DFT results

DFT (r2SCAN) predicts that GaLaF6 in Fm-3m, #225 has a nearest-neighbour Ga–F distance of 1.89 Å and a nearest-neighbour La–F distance of 2.33 Å.
DFT (r2SCAN) gives TaMgN2 in I4_1/amd, #141 a worst-axis resistivity scaling figure of merit ρ_0 × λ of 41.9 ×10⁻¹⁶ Ω m².
r2SCAN+rVV10 predicts that K3Ba2NpSe6 in C2/m has an average volume per atom of 33.2 A^3/atom.
DFT (r2SCAN) gives SnMoV4 in P4/mmm, #123 an average volume per atom of 15.2 A^3/atom.
DFT (r2SCAN) predicts that Au2Ag2ZrMg2Sc in P-4m2, #115 has a bulk modulus K of 102 GPa.
DFT (r2SCAN) predicts that YPSe in P2_1/m, #11 has a ΔH_f of -1.63 eV/atom.
DFT (r2SCAN) gives HoLiO2 in P2_1/c, #14 an EFG V_zz (Li) of 0.36 ×10²¹ V/m², a Li quadrupolar asymmetry parameter η_Q of 0.91, an unsigned quadrupole coupling constant (QCC) of Li of 0.346 MHz and a highest NQR transition frequency for Li of 0.195 MHz.
r2SCAN+rVV10 gives Sr3Au2As4 in C2/m a stiffness coefficient c44 of 14.6 GPa, a stiffness coefficient c55 of 35.5 GPa, a stiffness coefficient c66 of 19.3 GPa, a stiffness coefficient c15 of -2.6 GPa, a stiffness coefficient c25 of -18.7 GPa and a stiffness coefficient c35 of -10.1 GPa.